First-principles data

Compound & Case & Method & Remark & Integrated absorption intensity A gained per cell, as for one IR line of equal height [km/mol] \\
\hline
clean silicon (100) surface with p(2×2) dimer buckling & gain peak (mostly the antisymmetric deformation of CH3 bonded to N; the 3rd highest in wavenumber of 3 such) in the infrared difference spectrum (after less before, reacting groups only, field normal to the surface, 20 cm-1 line width) of the step Hf(NEtMe)4 → Hf(NEtMe)3* + NEtMe*, simulation cell of 1.2 nm² & r2SCAN+rVV10 & not checked against measurements; this method's intensities are noisy on Si and Ge, and weak ones by twofold or more; the product may have lower forms & 9.3 \\